RhCu2In in P4/mmm, +2.4% uniaxial strain along [001], other dimensions held by r2SCAN meta-GGA → density of states within about 0.2 eV of the Fermi energy 0.224 states/eV per atom, mean Fermi velocity ⟨vF⟩ 7.160 10⁵ m/s, strain energy per atom 5.119 meV atom⁻¹, uniaxial stress (tension positive) 4.684 GPa
FrBa2F5 in I4/mmm by MS0 → E_form -3.51 eV atom⁻¹
Cu2SiO3 in Cmc21, -0.8% biaxial strain in the (100) plane by PET-MAD-S 1.6+D3(BJ) (machine-learned potential) (remark: without LO-TO splitting) → maximum zone-center phonon frequency (no LO-TO splitting) 1157 1/cm
LaCoH6 in R-3m by DFT-LDA (remark: without LO-TO splitting) → maximum zone-center phonon frequency (no LO-TO splitting) 1951 1/cm
Ti3W2 in R-3m by r2SCAN meta-GGA → theoretical density 10.38 g/cm^3, nearest-neighbor distance averaged over all atoms 2.660 Å, length of lattice vector a 4.511 Å, c lattice constant 13.93 Å, average W-site bond length (8 nearest neighbors) 2.726 Å
Mn2N in P63/mmc, at 2 GPa by HSE06 hybrid DFT (remark: without LO-TO splitting) → maximum zone-center phonon frequency (no LO-TO splitting) 640 1/cm
Sc4Bi3SbSe4 in I4mm by r2SCAN meta-GGA → atomic volume 25.4 Å3/atom
Co2NiIn2 in R3m by optPBE-vdW (remark: doubtful: it relaxed to a cell whose proportions differ from the given one's by over 8%) → atomic volume 16.0 Å3/atom